polar orthorhombic HfO2 [Pca2_1, no. 29], scandium-aluminum pair (Sc(Hf)–Al(Hf)) by DFT-HSE06 (remark: the host may rearrange around Al_Hf–Sc_Hf(0); shallow levels aren't counted) -> highest thermodynamically stable charge state 0 e
hexagonal GaN, vacancy-cadmium pair (Va(N)–Cd(Ga)) by DFT-HSE06 (remark: shallow levels aren't counted) -> highest thermodynamically stable charge state 2 e, minimum stable defect charge q 0 e